Simulation summary

tetragonal As1 Cu1 Si1 Zr1 (No. 129), neutral Cu vacancy (V$_{Cu}$), 32-atom supercell
functional: PBEsol
average outward relaxation of the first-neighbor shell around the defect: -0.047 Å
maximum host-atom displacement: 0.078 Å

cubic Al1 N1 (No. 216)
functional: HSE06@PBE
theoretical band-gap energy: 4.6 eV
observed: band gap 5.4 eV (zincblende, indirect)

cubic Pb4 Se1 Te3 (No. 221)
functional: HSE06
remark: doubtful: it includes the strain energy of another functional's geometry
mixing energy relative to PbTe and PbSe in the Fm$\bar{3}$m structure: 23.14 meV/atom

monoclinic N6 Nb1 Ta5 (No. 8)
functional: r2SCAN+rVV10
remark: doubtful
density of states within about 0.4 eV of the Fermi energy: 0.100 states/eV per atom

ferroelectric LiNbO3 (R3c)
functional: PET-OMat-S (machine-learned potential)
Hill-averaged shear modulus G$_{H}$: 54.91 GPa
polycrystalline Young's modulus (Hill): 140.4 GPa
elastic modulus C$_{11}$: 183.2 GPa
elastic modulus C$_{12}$: 59.31 GPa
elastic modulus C$_{13}$: 64.76 GPa
elastic modulus C$_{33}$: 209.5 GPa
observed: shear modulus 68 GPa, Young's modulus 170 GPa, C11 203 GPa (trigonal, 298 K), C12 55 GPa (single crystal, 298 K), C13 75.2 GPa (single crystal), C33 245 GPa (single crystal, constant field)

cubic Co6 N2 Ti1 V1 (No. 225)
functional: PBEsol
density of states within about 0.4 eV of the Fermi energy: 1.066 states/eV per atom
spin polarization ratio near the Fermi energy: 10.30 %
max. atomic spin moment m$_{s}$: 1.448 Bohr magnetons
mixing energy relative to VCo$_{3}$N and TiCo$_{3}$N in the Pm$\bar{3}$m structure: -1.808 meV/atom

trigonal Au2 Li1 (No. 164), neutral Li vacancy (V$_{Li}$), +1.2% biaxial strain in the (0001) plane (cubic {111}), 27-atom supercell
functional: PBEsol
remark: doubtful
density of states within about 0.4 eV of the Fermi energy: 0.224 states/eV per atom

cubic Re1 S1 Te1 (No. 216), (001) surface plane, 10.2 Å thick
functional: PBE
surface energy: 0.5 J m-2

As2Se2S, sheet
functional: WC
IP: 5.6 eV

hexagonal Be3 Mg1 (No. 187)
functional: PET-OMAD-S (machine-learned potential)
elastic modulus C$_{44}$: 81.71 GPa

C49 TiSi$_{2}$ (No. 63), Ta replacing Ti (Ta$_{Ti}$), 1 out of 10
functional: LDA
substitutional energy: 0.8 eV

trigonal N6 Ti5 Zr1 (No. 164), B replacing N (B$_{N}$) (site 3 of 3), with 5.56% boron
functional: r2SCAN
length of lattice vector a: 3.052 Å
cell parameter along the c axis: 14.96 Å
average bond length at the dopant site (6 nearest neighbors): 2.198 Å
per-atom volume change ΔV/V$_{0}$: 1.059 %

orthorhombic Pt4 Ru1 (No. 71), (001) surface plane, 6.9 Å thick
functional: PBE
density of states within about 0.2 eV of the Fermi energy: 1.080 states/eV per atom

orthorhombic Hf1 O8 Ti1 Zr2 (No. 21)
functional: PBEsol
ΔH$_{f}$: -3.4 eV atom⁻¹

orthorhombic Nb1 O6 Pb2 Sc1 (No. 38), neutral Pb vacancy (V$_{Pb}$), 30-atom supercell, referenced to the pure elements
functional: optB88-vdW
remark: doubtful: it includes the strain energy of another functional's geometry
defect formation energy: 5.2 eV

AlCl3, neutral Al-on-Cl antisite in a sheet, 32-atom cell
functional: HSE06@PBE
theoretical ε(lowest unoccupied) − ε(highest occupied): 2.576 eV

rhombohedral C3 Si1 (No. 160), (11$\bar{2}$0) surface plane, 5.7 Å thick
functional: Tersoff (force field)
surface energy: 0.1 J m-2

α-ThSi$_{2}$, (110) surface plane, 4.3 Å thick
functional: PBEsol
surface energy: 1.3 J m-2

monoclinic C4 Ca1 Mg1 (No. 8)
functional: PET-OMAD-S (machine-learned potential)
lowest Γ-point phonon frequency excluding acoustic modes (imaginary reported as negative): 97.96 1/cm

monoclinic Br3 Cl3 Cu2 Rb2 (No. 8)
functional: PET-OMat-S (machine-learned potential)
ΔH$_{f}$: -1.1 eV atom⁻¹

tetragonal Hf1 Se4 Zr1 (No. 119), neutral Hf antisite on the Zr site (Hf$_{Zr}$), 30-atom supercell
functional: TPSS
theoretical ε(lowest unoccupied) − ε(highest occupied): 0.000 eV

CoCu2 (P-3m1), (11-20) surface, 5.0 Å film
functional: MACE-MPA-0 (machine-learned potential)
surface energy: 1.8 J m-2

tetragonal Mg2 N4 Si1 Sn1 (No. 82), Cu replacing Mg (Cu$_{Mg}$) (site 1 of 2), 1 out of 8
functional: BLYP
remark: doubtful: it includes the strain energy of another functional's geometry
substitutional energy: 3.6 eV

trigonal C1 Cd1 Si1 Te1 (No. 156), (11$\bar{2}$0) surface plane, 7.7 Å thick
functional: PBE
IP: 4.5 eV